Calculated properties

wolfram (Im3̄m), Ni randomly substituted for W, defect-to-lattice-site ratio 12.0:100 / LDA on PBEsol geometries / density of states at the Fermi level: 0.69 states/(eV atom)
copper dialuminide (I4/mcm), freestanding (110) thin film (t = 3.11 nm), ordered oxygen adsorption at 4.9 atoms/nm² on the upper face of a slab of 29 atomic planes, each side ending in Al initially 1.35 Å from the Al plane beneath / r²SCAN / density of states at the Fermi level (per atom of the conductor): 0.318 states/(eV atom)
copper (Fm3̄m), Zr randomly substituted for Cu, defect-to-lattice-site ratio 2.9:100 / LDA on PBEsol geometries / density of states at the Fermi level: 0.33 states/(eV atom)
Ti₇₂N₁₈O₁₀ in the amorphous state, liquid-quenched / r²SCAN on PBEsol geometries (remark: a learned potential made the glass) / density of states at the Fermi level: 0.77 states/(eV atom)
tantalum(IV) carbide (Fm3̄m), freestanding (100) thin film (t = 2.9 nm), number of atomic layers N = 13 / PBEsol on rescaled r²SCAN geometries / density of states at the Fermi level: 0.299 states/(eV atom)
W₄₈Si₁₂C₄₀ in the amorphous state, liquid-quenched / LDA on PBEsol geometries (remark: some light atoms bonded to each other; a learned potential made the glass) / density of states at the Fermi level: 0.40 states/(eV atom)
osmium monosilicide (Pm3̄m), freestanding NW (wire axis ∥ [111], D = 0.94 nm), Os₁₄Si₁₄ per period, 28 atoms in total / PBEsol on rescaled r²SCAN geometries / density of states at the Fermi level: 0.890 states/(eV atom)
elemental rhodium (Fm3̄m), Ti randomly substituted for Rh, defect-to-lattice-site ratio 5.8:100 / PBEsol / density of states at the Fermi level: 1.2 states/(eV atom)
aluminium (Fm3̄m), Zr randomly substituted for Al, defect-to-lattice-site ratio 5.8:100 / LDA on PBEsol geometries / density of states at the Fermi level: 0.43 states/(eV atom)
titanium disilicide (Fddd), Rh randomly substituted for Ti, concentration 9% on the titanium sublattice, 2.9 per 100 sites overall / LDA on PBEsol geometries / density of states at the Fermi level: 0.35 states/(eV atom)
tungsten monocarbide (P6̄m2), freestanding NW (wire axis ∥ [0001], D = 1.59 nm), W₂₇C₂₇ per period, 54 atoms in total / r²SCAN (remark: magnetic here, unlike the bulk, perhaps spuriously; functionals differ widely on its moments) / density of states at the Fermi level: 0.297 states/(eV atom)
Ru₆₀Ta₁₅N₂₅ in the amorphous state, liquid-quenched / LDA on PBEsol geometries (remark: its elements have begun to separate, so it may depend on the cell's size; a learned potential made the glass) / density of states at the Fermi level: 0.72 states/(eV atom)
Ir (Fm-3m), randomly placed Sn atoms on Ir sites, 2.9 per 100 lattice sites / LDA on PBEsol geometries / density of states at the Fermi level: 0.88 states/(eV atom)
AlSc (Pm3̄m), freestanding NW (wire axis ∥ [100], D = 1.52 nm), Al₁₆Sc₁₆ per period, 32 atoms in total / r²SCAN (remark: magnetic here, unlike the bulk, perhaps spuriously) / density of states at the Fermi level: 0.503 states/(eV atom)
diplatinum silicide (I4/mmm), freestanding (001) thin film (t = 1.29 nm), atomic layers: 9, termination: Si on both faces / PBEsol on rescaled r²SCAN geometries / density of states at the Fermi level: 0.299 states/(eV atom)
rhenium (P6₃/mmc), freestanding (0001) thin film (t = 1.78 nm), number of atomic layers N = 8 / PBEsol on rescaled r²SCAN geometries / density of states at the Fermi level: 0.568 states/(eV atom)